CHCHCHCH adsorbate on the Si termination of hexagonal MoSi₂(10-11) | RPBE//rev-vdW-DF2 (remark: the same calculation in rev-vdW-DF2 missed its lab check) | formation energy (against CH4(g) and H2(g)) 5.25 eV
CH₃N(CH)CH₃ on the (0001) surface of cobalt | optB88-vdW//rev-vdW-DF2 (remark: the same calculation in rev-vdW-DF2 missed its lab check) | formation energy (against CH4(g), NH3(g) and H2(g)) 2.57 eV
tailed-C7 adsorbed on Ru(0001), tailed-C7: a ring of six bare carbon atoms with a seventh on it | RPBE//rev-vdW-DF2 (remark: the same calculation in rev-vdW-DF2 missed its lab check) | formation energy (against CH4(g) and H2(g)) 14.23 eV
N on O's site in amorphous In-Ga-Zn oxide (In:Ga:Zn = 2:1:2), at an O site originally bonded to Ga at 1.94 Å, Zn at 1.98 Å, Zn at 1.99 Å, In at 2.22 Å, Fermi level at the conduction band minimum, against ½N2 and ½O2 | HSE (remark: a learned potential made the glass; not checked against measurements, and a related check on crystals missed; one site in one model; includes a lasting rearrangement of the glass) | formation energy (charge +1) 5.42 eV
CH₃NC on the (111) surface of copper | r²SCAN+rVV10//rev-vdW-DF2 (remark: the same calculation in rev-vdW-DF2 missed its lab check) | formation energy (against CH4(g), NH3(g) and H2(g)) 3.43 eV
low-density amorphous InGaZnO₄ (5.53 g/cm³) containing one interstitial O₂ molecule, void-adjacent site where it sits as triplet O₂ in charge state 0, neither O bonded to a metal, EF at the CBM, relative to O₂ gas | HSE (remark: a learned potential made the glass; not checked against measurements, and a related check on crystals missed; without dispersion; one site in one model) | formation energy (charge 0) 0.63 eV | formation energy (charge -2) -0.48 eV
O vacancy in the vicinity of the a-In₃GaZn₂O₈/a-Al₂O₃ interface, a-In₃GaZn₂O₈ side, 2.8 Å from interface 2, local coordination 1 Ga + 1 In + 1 Zn, Fermi level at the valence band maximum of a-In₃GaZn₂O₈, O₂ molecule reference | r²SCAN (remark: one site in one model; not converged with the cell's size; not checked against measurements) | formation energy (charge +1) 2.28 eV
interstitial H defect in the near-interface region of an amorphous HfO₂/monolayer WSe₂ stack, 0.4 Å into the monolayer WSe2 from interface 1, bonded to 1 O at charge +1, bonded to 1 Hf at charge -1, Fermi level at the VBM of monolayer WSe2, against H2 molecules | HSE06+D3(BJ) (remark: one site in one model; its depth differs with its charge; not checked against measurements) | formation energy (charge +1) -0.88 eV | formation energy (charge -1) 1.77 eV
CH₂CCH on the (321) surface of molybdenum | RPBE//rev-vdW-DF2 (remark: the same calculation in rev-vdW-DF2 missed its lab check) | formation energy (against CH4(g) and H2(g)) 2.86 eV
OH(ads) on TaSi₂(10-12) with Si termination | optB88-vdW//rev-vdW-DF2 (remark: the same calculation in rev-vdW-DF2 missed its lab check) | formation energy (against H2O(g) and H2(g)) -1.16 eV
Ta(C₂H₄)F₄(ads) on Al₃Ta(110) with Al termination | rev-vdW-DF2 (remark: this method missed its lab check; some starts fell apart, so it may be short-lived) | formation energy (against Ta(s), CH4(g), HF(g) and H2(g)) -4.64 eV
MoP in P-6m2, no. 187, neutral vacant P site | optB86b-vdW on r²SCAN geometries (remark: not checked against measurements) | formation energy (against bulk P) 3.13 eV